Simulation summary

| Crystal | Symmetry | Theory | Result |
|---|---|---|---|
| CaPtSn4 | P21/m | r2SCAN meta-GGA | mean Bader charge on calcium atoms 1.39 e; mean Bader charge on platinum atoms -1.33 e; mean Bader charge on tin atoms -0.02 e |
| Ti3TaRu2 | P4/mmm | r2SCAN meta-GGA | mean Bader charge on titanium atoms 1.28 e; mean Bader charge on tantalum atoms -0.76 e; mean Bader charge on ruthenium atoms -1.53 e |
| YAuZn3 | P21/m | r2SCAN meta-GGA | mean Bader charge on yttrium atoms 1.72 e; mean Bader charge on gold atoms -1.31 e; mean Bader charge on zinc atoms -0.14 e |
| Zn2Ga8Al3 | Cmmm | r2SCAN meta-GGA | mean Bader charge on zinc atoms -0.06 e; mean Bader charge on gallium atoms -0.25 e; mean Bader charge on aluminum atoms 0.72 e |
| Fe4Pt5 | I4/mmm | r2SCAN meta-GGA | mean Bader charge on iron atoms 0.66 e; mean Bader charge on platinum atoms -0.53 e |
| Cs4Ac3BiS8 | R-3m | r2SCAN+rVV10 | mean Bader charge on cesium atoms 0.79 e; mean Bader charge on bismuth atoms 1.37 e; mean Bader charge on actinium atoms 2.06 e; mean Bader charge on sulfur atoms -1.34 e |
| TbNb6Sn6 | P6/mmm | r2SCAN meta-GGA | mean Bader charge on terbium atoms 1.47 e; mean Bader charge on niobium atoms 0.49 e; mean Bader charge on tin atoms -0.74 e |
| ZrW2Mn9 | R-3m | r2SCAN meta-GGA | mean Bader charge on zirconium atoms 1.50 e; mean Bader charge on tungsten atoms -0.01 e; mean Bader charge on manganese atoms -0.16 e |
| Cs2UBr2Cl4 | I4/mmm | r2SCAN+U | mean Bader charge on cesium atoms 0.89 e; mean Bader charge on uranium atoms 2.36 e; mean Bader charge on bromine atoms -0.68 e; mean Bader charge on chlorine atoms -0.69 e |
| Cs3NbOS3 | R3m | r2SCAN+rVV10 | mean Bader charge on cesium atoms 0.82 e; mean Bader charge on niobium atoms 2.15 e; mean Bader charge on oxygen atoms -1.14 e; mean Bader charge on sulfur atoms -1.16 e |
| C17H13F3O2S | P-1 | r2SCAN+rVV10 | mean Bader charge on carbon atoms 0.17 e; mean Bader charge on hydrogen atoms 0.11 e; mean Bader charge on oxygen atoms -1.23 e; mean Bader charge on sulfur atoms 0.24 e; mean Bader charge on fluorine atoms -0.68 e |
| Nb2PtGa | Pmmm | r2SCAN meta-GGA | mean Bader charge on niobium atoms 0.87 e; mean Bader charge on platinum atoms -1.39 e; mean Bader charge on gallium atoms -0.35 e |